DFT results

crystal  space group  theory  result
sodium orthotitanate  P1̄  r²SCANh  net magnetization 0.00 μ_B/atom
In₂C  I4/mmm  DFT (r2SCAN)  volume per atom 24.3 Å3/atom